Calculated properties

According to r2SCAN meta-GGA, a Ge dangling bond (backed by two Ge and one O) with As in place of the Ge near the interface of GeO2 on Ge(001) (0.8 Å into the Ge from interface 1) (remark: one site in one model; not checked against measurements) has a passivation reaction energy (negative if exothermic) exchanging atoms with grey As and Ge (Fermi level at mid-gap of Ge) of -0.34 eV.